First-principles data

According to DFT (PBE), the (11$\bar{2}$0) surface plane of wurtzite indium nitride in P6$_{3}$mc (d$_{slab}$ = 3.5 Å) has a conduction band minimum below the vacuum level of 4.43 eV. In experiments on InN (P63mc), the electron affinity is 5.8 eV (approximate value).

At the PBEsol+D3 level, an isolated sheet of ordered AlSe$_{0.5}$S$_{0.5}$ in R3m (1 layer thick) (remark: doubtful) shows a conduction band minimum below the vacuum level of 4.35 eV.